{"compound": "isolated Ir adatom on clean β-Mo2N(001)", "system": "unreacted with the surface", "method": "RPBE", "remark": "the same calculation in r2SCAN+rVV10 missed its lab check; rests on an intact structure that is metastable against reacting with the surface", "binding energy against the free atom (positive if bound) [eV]": 5.66}
{"compound": "single Ta adatom on the Ru(0001) surface", "system": "unreacted with the surface", "method": "PBEsol", "remark": "the same calculation in r2SCAN+rVV10 missed its lab check", "binding energy against the free atom (positive if bound) [eV]": 8.62}
{"compound": "a single Sn adatom on bare cubic TaN(100), distorted", "system": "unreacted with the surface", "method": "RPBE", "remark": "the same calculation in r2SCAN+rVV10 missed its lab check; a soft, vacancy-free slab, unlike the real crystal", "binding energy against the free atom (positive if bound) [eV]": 2.66}
{"compound": "individual Rh atom on an uncovered TiC(100) substrate", "system": "unreacted with the surface", "method": "r2SCAN+rVV10", "remark": "this method missed its lab check", "binding energy against the free atom (positive if bound) [eV]": 4.16}
{"compound": "a single Pt adatom on bare α-Al2O3(0001)", "system": "unreacted with the surface", "method": "HSE06+D3(BJ)//r2SCAN+rVV10", "remark": "the same calculation in r2SCAN+rVV10 missed its lab check", "binding energy against the free atom (positive if bound) [eV]": 2.24}
{"compound": "single Al adatom on α-cristobalite SiO2(101) with 4.9 single silanols per nm²", "system": "unreacted with the surface", "method": "PBEsol", "remark": "the same calculation in r2SCAN+rVV10 missed its lab check", "binding energy against the free atom (positive if bound) [eV]": 0.80}
{"compound": "single Au adatom on the Cu(100) surface", "system": "unreacted with the surface", "method": "PBEsol", "remark": "the same calculation in r2SCAN+rVV10 missed its lab check", "binding energy against the free atom (positive if bound) [eV]": 3.65}
{"compound": "individual Au atom on an uncovered GaN(10-10) substrate", "system": "unreacted with the surface", "method": "r2SCAN+rVV10", "remark": "this method missed its lab check", "binding energy against the free atom (positive if bound) [eV]": 2.30}
{"compound": "single Ir atom adsorbed on the H-passivated Si(100)-2×1 surface with one H per dimer atom", "system": "including any reaction with the surface", "method": "PBEsol", "remark": "the same calculation in r2SCAN+rVV10 missed its lab check; it reacts with the surface, and a lower structure may well be missing", "binding energy against the free atom (positive if bound) [eV]": 6.72}
{"compound": "individual Ti atom on an uncovered GaAs(110) substrate", "system": "including any reaction with the surface", "method": "PBEsol", "remark": "the same calculation in r2SCAN+rVV10 missed its lab check; it reacts with the surface, and a lower structure may well be missing", "binding energy against the free atom (positive if bound) [eV]": 4.44}
{"compound": "single Re atom adsorbed on monolayer WSe2", "system": "unreacted with the surface", "method": "rev-vdW-DF2", "remark": "the same calculation in r2SCAN+rVV10 missed its lab check; rests on an intact structure that is metastable against reacting with the surface", "binding energy against the free atom (positive if bound) [eV]": 0.94}
{"compound": "a single Rh adatom on TiN(111), with a full layer of O in the places of the next N", "system": "unreacted with the surface", "method": "RPBE", "remark": "the same calculation in r2SCAN+rVV10 missed its lab check; an idealized termination", "binding energy against the free atom (positive if bound) [eV]": 1.60}
{"compound": "single Ru adatom on bare rutile TiO2(110)", "system": "unreacted with the surface", "method": "rev-vdW-DF2", "remark": "the same calculation in r2SCAN+rVV10 missed its lab check; depends on the slab's thickness", "binding energy against the free atom (positive if bound) [eV]": 2.76}
{"compound": "individual Ir atom on an uncovered IrO2(110) substrate", "system": "unreacted with the surface", "method": "r2SCAN+rVV10", "remark": "this method missed its lab check; may include a change of the surface itself; the thin slab distorts", "binding energy against the free atom (positive if bound) [eV]": 4.40}
{"compound": "a single Pt adatom on W(110)", "system": "unreacted with the surface", "method": "PBEsol", "remark": "the same calculation in r2SCAN+rVV10 missed its lab check; the program warned about an electronic state", "binding energy against the free atom (positive if bound) [eV]": 7.09}
{"compound": "W/1T-SnS2 monolayer (single adatom)", "system": "including any reaction with the surface", "method": "r2SCAN+rVV10", "remark": "this method missed its lab check; it reacts with the surface, and a lower structure may well be missing", "binding energy against the free atom (positive if bound) [eV]": 6.41}